Crystal, Space group, System, Theory, Remark, Result
Ga2NP, P3m1, under biaxial strain of -3% in the (0001) plane, GGA-PBE, -, electronic density of states at the Fermi level N(EF) 0.115 states/eV per atom; strain energy 20.67 meV atom⁻¹; mean biaxial stress (tension positive) -7.089 GPa
GaAs, P63/mmc, at a pressure of 4 GPa, r²SCAN, -, electronic density of states at the Fermi level N(EF) 0.362 states/eV per atom
gamma′-Fe4C, Pm-3m, under biaxial strain of +3% in the (001) plane, GGA-PBE, -, electronic density of states at the Fermi level N(EF) 1.209 states/eV per atom; spin polarization around the Fermi energy -51.34 %; largest single-site spin moment (m_max) 3.085 Bohr magnetons; strain energy 18.73 meV atom⁻¹; mean biaxial stress (tension positive) 7.920 GPa
Cu3Pt, Pm-3m, -, r²SCAN+SOC, doubtful, electronic density of states at the Fermi level N(EF) 0.443 states/eV per atom; mean Fermi velocity ⟨vF⟩ 5.798 10⁵ m/s
Sn3Mg, P63/mmc, -, GGA-PBEsol, -, electronic density of states at the Fermi level N(EF) 0.581 states/eV per atom
β-Ti, -, -, r²SCAN+SOC, -, electronic density of states at the Fermi level N(EF) 2.080 states/eV per atom; mean Fermi velocity ⟨vF⟩ 2.999 10⁵ m/s
HfFeSe, F-43m, +1.2% uniaxial strain along [111], rSCAN, -, electronic density of states at the Fermi level N(EF) 0.031 states/eV per atom
theta-TaN, P-6m2, -, PW91, -, electronic density of states at the Fermi level N(EF) 0.030 states/eV per atom
InAuMn6C2, P4/mmm, -, r²SCAN, -, electronic density of states at the Fermi level N(EF) 0.415 states/eV per atom; spin polarization around the Fermi energy -11.51 %; largest single-site spin moment (m_max) 3.042 Bohr magnetons
CoB, Cmcm, -, PW91, -, electronic density of states at the Fermi level N(EF) 0.346 states/eV per atom; mean Fermi velocity ⟨vF⟩ 3.187 10⁵ m/s
CdSiN2, P-6m2, -, PBEsol+D3(BJ), -, electronic density of states at the Fermi level N(EF) 0.399 states/eV per atom; mean Fermi velocity ⟨vF⟩ 4.445 10⁵ m/s
VHfN2, P-3m1, -, revPBE, -, electronic density of states at the Fermi level N(EF) 0.416 states/eV per atom; mean Fermi velocity ⟨vF⟩ 3.430 10⁵ m/s; spin polarization around the Fermi energy 18.50 %; largest single-site spin moment (m_max) 1.131 Bohr magnetons
RuNiAl2, P4/mmm, -, GGA-PBE, -, electronic density of states at the Fermi level N(EF) 0.343 states/eV per atom; mean Fermi velocity ⟨vF⟩ 5.421 10⁵ m/s
Pd2CeSi2, I4/mmm, "-2.4% biaxial strain parallel to (001), zero out-of-plane strain", PW91, -, electronic density of states at the Fermi level N(EF) 1.141 states/eV per atom
GaCu2Ag3Ni2, Pmmm, at a pressure of 3 GPa, WC, -, electronic density of states at the Fermi level N(EF) 0.301 states/eV per atom
IrTe2, P-3m1, -, MS2, -, electronic density of states at the Fermi level N(EF) 0.563 states/eV per atom; mean Fermi velocity ⟨vF⟩ 6.210 10⁵ m/s
Ti2Se3Te, P3m1, -, PBE+rVV10L, -, electronic density of states at the Fermi level N(EF) 0.458 states/eV per atom
tetragonal BaFe2As2, I4/mmm, -, GGA-PBE, doubtful, electronic density of states at the Fermi level N(EF) 0.614 states/eV per atom
layered TiLiO2, -, "ε_[1-100] = +1.6%, uniaxial", GGA-PBE, -, electronic density of states at the Fermi level N(EF) 0.404 states/eV per atom; mean Fermi velocity ⟨vF⟩ 4.231 10⁵ m/s; uniaxial tensile stress (negative in compression) 3.996 GPa
Si2CGe, R3m, "ε_[0001] = +1.5%, uniaxial", GFN1-xTB (tight binding), -, electronic density of states at the Fermi level N(EF) 0.142 states/eV per atom; strain energy 2.573 meV atom⁻¹; uniaxial tensile stress (negative in compression) 3.240 GPa
gamma'-MoC, -, -, GGA-PBE, doubtful, electronic density of states at the Fermi level N(EF) 0.347 states/eV per atom
NbYC2, R-3m, -, LDA+U, -, electronic density of states at the Fermi level N(EF) 0.172 states/eV per atom; mean Fermi velocity ⟨vF⟩ 5.072 10⁵ m/s
ScTiLa2O6, R-3, -, GGA-PBE, -, electronic density of states at the Fermi level N(EF) 0.188 states/eV per atom; spin polarization around the Fermi energy 99.90 %; largest single-site spin moment (m_max) 0.832 Bohr magnetons
SnGe, P63/mmc, at 4.5 GPa, GGA-PBE, doubtful, electronic density of states at the Fermi level N(EF) 0.527 states/eV per atom